Computed values

the gas-phase reaction MnCp(CO)2(PEt3) → MnCp(CO)2 + PEt3 was studied in ωB97M(2)//PBE0-D3(BJ) (remark: this method missed its lab check; far from the other functionals; a ground state's spin is unsure), where its bond dissociation enthalpy at 298 K equals 334.3 kJ/mol. Within ωB97M-V//PBE0-D3(BJ), the gas-phase reaction OsCp2 → OsCp + Cp (remark: not checked against measurements) is found to have a bond dissociation enthalpy at 298 K of 658.0 kJ/mol, a Gibbs energy of reaction at 298 K and 1 bar of 587 kJ/mol, a Gibbs energy of reaction at 500 K and 1 bar of 538 kJ/mol and a Gibbs energy of reaction at 700 K and 1 bar of 490 kJ/mol. Within r²SCAN-D4//PBE0-D3(BJ), the gas-phase reaction ZnCl(iPr-amd) → ZnCl + iPr-amd (iPr-amd: N,N'-diisopropylacetamidinato) (remark: not checked against measurements) is found to have a bond dissociation enthalpy at 298 K of 348.9 kJ/mol. Within ωB97M(2)//PBE0-D3(BJ), the gas-phase reaction Y(iPrCp)3 → Y(iPrCp)2 + iPrCp (remark: not checked against measurements) is found to have a bond dissociation enthalpy at 298 K of 404.5 kJ/mol. the gas-phase reaction ZnEt2(NH3) → ZnEt2 + NH3 was studied in ωB97M(2)//PBE0-D3(BJ) (remark: not checked against measurements), where its bond dissociation enthalpy at 298 K equals 30.8 kJ/mol. Within PBE0-D3(BJ), the gas-phase reaction VFCl3 → VCl3 + F is found to have a bond dissociation enthalpy at 298 K of 428.5 kJ/mol and a reaction entropy at 298 K and 1 bar of 133 J/(mol K). the gas-phase reaction RuCp(SiH3)(CO)2 → RuCp(CO)2 + SiH3 was studied in ωB97M-V//PBE0-D3(BJ) (remark: not checked against measurements), where its bond dissociation enthalpy at 298 K equals 309.0 kJ/mol, its Gibbs energy of reaction at 298 K and 1 bar equals 258 kJ/mol, its Gibbs energy of reaction at 500 K and 1 bar equals 222 kJ/mol and its Gibbs energy of reaction at 700 K and 1 bar equals 187 kJ/mol. Within r²SCAN-D4//PBE0-D3(BJ), the gas-phase reaction VF3 → VF2 + F is found to have a bond dissociation enthalpy at 298 K of 521.7 kJ/mol. Within r²SCAN-D4//PBE0-D3(BJ), the gas-phase reaction BH3(AsH3) → BH3 + AsH3 (remark: this method missed its lab check) is found to have a bond dissociation enthalpy at 298 K of 78.2 kJ/mol. Within ωB97M(2)//PBE0-D3(BJ), the gas-phase reaction YBr3 → YBr2 + Br (remark: not checked against measurements) is found to have a bond dissociation enthalpy at 298 K of 445.0 kJ/mol. Within ωB97M(2)//PBE0-D3(BJ), the gas-phase reaction SbH2Et → SbH2 + Et is found to have a bond dissociation enthalpy at 298 K of 231.6 kJ/mol. the gas-phase reaction SbH2(NHMe) → SbH2 + NHMe was studied in ωB97M(2)//PBE0-D3(BJ) (remark: not checked against measurements), where its bond dissociation enthalpy at 298 K equals 236.0 kJ/mol. the gas-phase reaction Pb(OH) → Pb + OH was studied in ωB97M-V//PBE0-D3(BJ) (remark: not checked against measurements; spin-orbit coupling is treated only roughly), where its bond dissociation enthalpy at 298 K equals 266.7 kJ/mol, its Gibbs energy of reaction at 298 K and 1 bar equals 240 kJ/mol, its Gibbs energy of reaction at 500 K and 1 bar equals 221 kJ/mol and its Gibbs energy of reaction at 700 K and 1 bar equals 202 kJ/mol. Within ωB97M(2)//PBE0-D3(BJ), the gas-phase reaction SnH3(hmds) → SnH3 + hmds (hmds: bis(trimethylsilyl)amido) (remark: not checked against measurements) is found to have a bond dissociation enthalpy at 298 K of 344.2 kJ/mol. the gas-phase reaction BH3(OH2) → BH3 + H2O was studied in r²SCAN-D4//PBE0-D3(BJ) (remark: this method missed its lab check), where its bond dissociation enthalpy at 298 K equals 58.6 kJ/mol. Within r²SCAN-D4//PBE0-D3(BJ), the gas-phase reaction ZnMe(dmp) → ZnMe + dmp (dmp: 3-dimethylaminopropyl) (remark: not checked against measurements) is found to have a bond dissociation enthalpy at 298 K of 303.2 kJ/mol. Within CCSD(T)//PBE0-D3(BJ), the gas-phase reaction TaO(OEt)3 → TaO(OEt)2 + OEt (remark: not checked against measurements) is found to have a bond dissociation enthalpy at 298 K of 485.3 kJ/mol. Within ωB97M-V//PBE0-D3(BJ), the gas-phase reaction BMe(NMe2)2 → B(NMe2)2 + Me (remark: not checked against measurements) is found to have a bond dissociation enthalpy at 298 K of 429.2 kJ/mol, a Gibbs energy of reaction at 298 K and 1 bar of 380 kJ/mol, a Gibbs energy of reaction at 500 K and 1 bar of 346 kJ/mol and a Gibbs energy of reaction at 700 K and 1 bar of 312 kJ/mol. the gas-phase reaction Zr(OMe)4(py) → Zr(OMe)4 + pyridine (py: pyridine) was studied in ωB97M-V//PBE0-D3(BJ) (remark: not checked against measurements), where its bond dissociation enthalpy at 298 K equals 62.0 kJ/mol, its Gibbs energy of reaction at 298 K and 1 bar equals 14 kJ/mol, its Gibbs energy of reaction at 500 K and 1 bar equals -20 kJ/mol and its Gibbs energy of reaction at 700 K and 1 bar equals -53 kJ/mol. Within PBE0-D3(BJ), the gas-phase reaction WCl(OH)5 → W(OH)5 + Cl is found to have a bond dissociation enthalpy at 298 K of 280.6 kJ/mol and a reaction entropy at 298 K and 1 bar of 138 J/(mol K). the gas-phase reaction WCl4(NH2)2 → WCl4(NH2) + NH2 was studied in ωB97M-V//PBE0-D3(BJ) (remark: not checked against measurements; unsure, as CCSD(T) disagrees), where its bond dissociation enthalpy at 298 K equals 192.2 kJ/mol, its Gibbs energy of reaction at 298 K and 1 bar equals 139 kJ/mol, its Gibbs energy of reaction at 500 K and 1 bar equals 102 kJ/mol and its Gibbs energy of reaction at 700 K and 1 bar equals 66 kJ/mol. the gas-phase reaction CoCp(CO)(NMe3) → CoCp(NMe3) + CO was studied in PBE0-D3(BJ) (remark: this method missed its lab check; a ground state's spin is unsure), where its bond dissociation enthalpy at 298 K equals 129.7 kJ/mol and its reaction entropy at 298 K and 1 bar equals 149 J/(mol K). Within PBE0-D3(BJ), the gas-phase reaction BiCl2 → BiCl + Cl (remark: not checked against measurements; spin-orbit coupling is treated only roughly) is found to have a bond dissociation enthalpy at 298 K of 263.2 kJ/mol and a reaction entropy at 298 K and 1 bar of 101 J/(mol K). the gas-phase reaction BF2Cl → BFCl + F was studied in CCSD(T)//PBE0-D3(BJ) (remark: not checked against measurements), where its bond dissociation enthalpy at 298 K equals 700.9 kJ/mol.